DFT results

Task: estimate the ωB97X-D3(BJ) result for the gas-phase protolysis Al(CH3)2Cl + CH3SH → Al(CH3S)(CH3)Cl + CH4.
Answer: Al-C distance (reacting bond in the first reactant) 1.94 Å, Al-C Mayer bond order (reacting bond in the first reactant) 1.10, Hirshfeld charge on the Al in the first reactant 0.58 e, H-S distance (reacting bond in the second reactant) 1.34 Å and H-S Mayer bond order (reacting bond in the second reactant) 0.98